Calculated properties

Task: estimate the r²SCAN result for RaGd2Si3O10 [P21/m, #11].
Answer: hull distance 0.0 meV/atom, E_coh per atom 6.62 eV/atom, calculated density 5.78 g/cc and ΔE_f with SOC -3.379 eV/atom